DFT results

Calculations on a sheet of SnBiInTe4 (+0.75% in-plane biaxial strain) with DFT (LDA) yield an electron effective mass m* of 0.24 m0.